Computed values

Lu3PtAu2 (P4/mmm) was studied in r²SCAN, where its density equals 14.75 g/cm³, its mean distance to the nearest neighbour equals 2.987 Å, its lattice constant a equals 3.457 Å, its lattice constant c equals 10.49 Å and its mean distance from the Lu site to its first shell of neighbours equals 3.156 Å.

Within r²SCAN+D3(BJ), TeAsBr (P3m1, No. 156) is found to have a hole mass (harmonic mean over directions) of 0.689 m_e, a shear modulus (Hill average) of 17.79 GPa, a Young's modulus (Hill average) of 44.15 GPa, an energy relative to the C2/m structure of -21.00 meV/atom and a Poisson's ratio (Hill average) of 0.241.